| Compound | Symmetry | System | Method | Remark | Result |
|---|---|---|---|---|---|
| FeCoB2 | Pmc21 | (102) surface | r2SCAN meta-GGA | - | energy of adsorption of H2O (r²SCAN meta-GGA) -0.63 eV; energy of adsorption of NH3 (r²SCAN meta-GGA) -1.01 eV; E_ads(H2O) − E_ads(NH3) (r2SCAN) 0.381 eV |
| cubic TaMn intermetallic | No. 221 | (210) face, no spin | r2SCAN meta-GGA | - | surface energy γ 3.68 J/m2 |
| tetragonal magnesium zinc oxide Mg4ZnO5 | No. 87 | - | r2SCAN meta-GGA | - | self-trapping energy EST of a hole 0.489 eV; hole polaron level depth (ε_pol − E_VBM) 1.23 eV |
| CdBeS2 | Pna21 | (010) surface | r2SCAN+rVV10 | - | surface energy γ 0.62 J/m2 |
| hexagonal vanadium gallium carbide V4GaC3 | No. 194 | interstitial B (B_i) | r2SCAN meta-GGA | with one C atom pushed out of its site | B–host binding energy for a single guest atom -2.56 eV; effective volume of one added boron atom 7.4 Å^3 |
| orthorhombic BeGeN2 | No. 33 | interstitial Fe (Fe_i) | r2SCAN, against HSE06's band edges | - | depth of the donor charge transition level from the CBM 2.05 eV; acceptor ionization energy ΔEA from the valence band edge 4.01 eV; depth of the defect's deepest level from the nearer band edge 2.51 eV |
| Ag2Zn(CO3)2 | R-3 | - | TASK | - | calculated min. direct gap minus Eg (TASK mGGA) 0.38 eV |
| LiNbO3-type O3SnZn | No. 161 | - | an optimally tuned hybrid (PBE-based) | - | optimally tuned short-range exact-exchange fraction 24.4 %; WF spread Ω for the orbital used to tune the hybrid 0.96 Å² |
| trigonal LiTi2Ir3 intermetallic | No. 164 | (01-11) face | r2SCAN meta-GGA | - | E_vac − EF 4.20 eV |
| TlBi3Si6O18 | P3 | - | r2SCANh | - | calculated direct gap Eg^dir 3.00 eV; calculated band gap in the presence of spin-orbit coupling 2.94 eV; ρ 5.64 g/cm³; ΔE vs. competing phases 44 meV per atom |
| monoclinic indium rhodium oxide InRhO3 | No. 14 | - | r2SCAN meta-GGA | - | ρ 8.01 g/cm³; ΔE vs. competing phases 16 meV per atom; cohesive energy 4.61 eV/atom |
| tetragonal Nd2O2Sb | No. 139 | - | r2SCAN meta-GGA | - | ρ 6.71 g/cm³; ΔE vs. competing phases -34 meV per atom; total DOS at the Fermi energy 0.15 per eV per atom |
| orthorhombic barium calcium gallium oxide BaCaGa4O8 | No. 44 | - | HSE06 hybrid DFT | - | calculated band gap Eg 4.92 eV |
| hexagonal O9Sc2Si3 | No. 193 | - | r2SCAN meta-GGA | - | static relative permittivity 10.0 |
| orthorhombic F9O6Sb7 | No. 39 | - | r2SCAN meta-GGA | - | net spin moment 0.00 Bohr magnetons per atom |
| orthorhombic CaO3Zr | - | - | HSE06 (on a learned potential's structures, which DFT didn't relax again where its forces were small, with any size correction from that potential's own relaxations, and in HSE06's lattice) | - | HSE06 migration barrier of interstitial H along the lowest-energy path 0.461 eV |